First-principles data

Formula & Space group & System & Functional & Remark & Result \\
\hline
Ba4Ti3O10 (barium titanium oxide) & Fmm2 & - & GAM & - & calculated largest energy gap near the Fermi level 2.294 eV; calculated E_LUMO − E_HOMO 2.294 eV \\
C1 Sb1 Ti2 & R-3m & (11-20) surface, t_film = 4.8 Å & GGA-PBEsol & - & work function 4.1 eV \\
La-Sc-Al compound LaScAl2 & P4/mmm & (110) surface, t_film = 10.0 Å & HSE06 hybrid DFT & - & calculated electronic band gap 0.0 eV \\
ordered W0.5Mo0.5 & P4/nmm & - & r2SCAN meta-GGA & - & unit-cell edge length a 4.469 Å; c lattice constant 6.318 Å \\
FeAuSb4 (iron gold antimonide) & P2/m & (110) surface, t_film = 9.4 Å & MS-PBEl & - & density of electronic states g(E) within roughly 0.2 eV on either side of the Fermi level 0.345 states/eV per atom \\
Zr-Nb-Ga compound Zr4NbGa3 & I4/mcm & (101) surface, t_film = 4.7 Å & r2SCAN meta-GGA & - & work function 3.5 eV \\
Hf3Ti2NbO10 (hafnium titanium niobium oxide) & Cm & - & vdW-DF2 & - & density of electronic states g(E) within roughly 0.4 eV on either side of the Fermi level 0.286 states/eV per atom; spin polarisation of the electronic states near the Fermi level 42.53 %; max. atomic spin moment m_s 1.137 μ_B \\
Ba2Pd6SnP (barium palladium tin phosphide) & R-3m & neutral Ba vacancy defect, 30-site supercell, all Δμ = 0 relative to the elemental phases & HSE06 hybrid DFT & doubtful: it includes the strain energy of another functional's geometry & formation enthalpy 3.6 eV \\
Hf-Rh-In compound Hf4RhIn & P4/mmm & - & MVS & - & density of electronic states g(E) within roughly 0.2 eV on either side of the Fermi level 0.544 states/eV per atom \\
As1 S2 Y3 & Immm & (100) surface, t_film = 3.9 Å & HSE06 hybrid DFT & - & density of electronic states g(E) within roughly 0.2 eV on either side of the Fermi level 0.639 states/eV per atom \\
UCrO4 & P21/c & (001) surface, 8.0 Å film & GGA-PBEsol & doubtful & calculated electronic band gap 0.0 eV \\
Au-Cu-Sn compound AuCu2Sn3 & P6_3/mmc & - & HSE06 hybrid DFT & - & density of electronic states g(E) within roughly 0.4 eV on either side of the Fermi level 0.264 states/eV per atom \\
Cu1 In2 P1 Se2 & I-4m2 & - & r2SCAN+SOC & - & volume 25 Å³ per atom \\
Cu4In4Se5S3 & Imm2 & - & DFT-LDA & - & calculated electronic band gap 0.0 eV \\
SnTe2 & C2/m & Bi substituting for Te, 1 in 16 & r2SCAN+rVV10 & - & density of electronic states g(E) within roughly 0.4 eV on either side of the Fermi level 0.512 states/eV per atom \\
YIr2P2 (yttrium iridium phosphide) & P4/nmm & - & GGA-PBEsol & - & bulk modulus K 207 GPa \\
hafnium(IV) oxide & Pbcn & (001) surface, t_film = 10.4 Å & DFT-LDA & - & ionization potential (IP) 6.8 eV \\
InAu2Sb (indium gold antimonide) & R-3m & - & PBEsol+D3(BJ) & doubtful: it includes the strain energy of another functional's geometry & ΔE_f 0.0 eV/atom \\
Mn2CoIn & F-43m & Ni substituting for Co, 1 in 8 & r2SCAN+rVV10 & doubtful & density of electronic states g(E) within roughly 0.4 eV on either side of the Fermi level 0.469 states/eV per atom; spin polarisation of the electronic states near the Fermi level 13.24 %; net spin magnetisation per cell 10.19 μ_B; max. atomic spin moment m_s 3.896 μ_B \\
Ba-Pd-Au compound BaPd2Au4 & I4/mmm & - & GGA-PBEsol & without LO-TO splitting & highest phonon wavenumber at q = 0 (without LO–TO splitting) 195 cm-1 \\
Ti7V3Si6 & P-62m & - & HSEsol & - & density of electronic states g(E) within roughly 0.4 eV on either side of the Fermi level 0.363 states/eV per atom; spin polarisation of the electronic states near the Fermi level 1.24 %; max. atomic spin moment m_s 1.616 μ_B \\
ZrSiP2 & P1 & As substituting for P (next to 1 Si), 1 in 14 & BEEF-vdW & - & density of electronic states g(E) within roughly 0.4 eV on either side of the Fermi level 0.097 states/eV per atom \\
Hf3Ti2C5 & Immm & - & MACE-MPA-0 (machine-learned potential) & - & Hill shear modulus 188.3 GPa; Hill-averaged Young's modulus 452.5 GPa; ν_VRH 0.201; longitudinal wave speed c_L in a polycrystal 7.175 km/s; v_t (polycrystal) 4.387 km/s; θ_D from the mean sound velocity 634.7 K \\
Y3Ir2In4 & P-6 & Au substituting for Ir (next to 3 In and 6 Y), 16.7% Au & MS-B86bl & - & density of electronic states g(E) within roughly 0.4 eV on either side of the Fermi level 0.548 states/eV per atom \\